DFT results

Crystal, Space group, System, Method, Result
ScZnAlO4, R3m, -, PBE, m_h* (harmonic average over directions) 1.720 m_0
hexagonal Ga2Y, "P6/mmm, No. 191", -, PBE, density of states within about 0.4 eV of the Fermi energy 0.439 states/eV per atom
BaTiSe2H2, Pmm2, "Cl substituting for Se (6-fold site), 1 in 8", PBE, computed largest eigenvalue gap in the neighborhood of the Fermi level 0.664 eV; computed HOMO-LUMO gap 0.000 eV
trigonal SnGe15, "P3m1, No. 156", "neutral missing germanium atom (site 3 of 15), 48-atom simulation cell", PBEsol, net μ_spin per cell 0.082 Bohr magnetons; maximum local spin moment 0.005 Bohr magnetons